Calculated properties

At the transition-state theory on r2SCAN+rVV10 level, the reaction O-H* + HfCpCl3 → O-Hf(C5H5)Cl2* + HCl (HfCpCl3 = trichloro(cyclopentadienyl)hafnium) at a full inhibitor layer of aniline (bound by aniline + OH* → C6H6N* + H2O; 4.2 per nm²), less one molecule per cell, on a-HfO₂ with an OH site density of 6.7 sites/nm² (in-plane cell area 1.19 nm², pressure of the gas 10 Pa) (remark: not checked against measurements; from a constrained structure, not a true saddle; one patch of a glass that a learned potential made; other bonds change too; the true top may be higher; with estimated vibrations) shows a log₁₀ of the net reaction rate per surface site (s⁻¹) at 150 °C, side reactions ignored of -6.7, a log₁₀ of the net reaction rate per surface site (s⁻¹) at 250 °C, side reactions ignored of -5.9 and a log₁₀ of the net reaction rate per surface site (s⁻¹) at 350 °C, side reactions ignored of -5.4.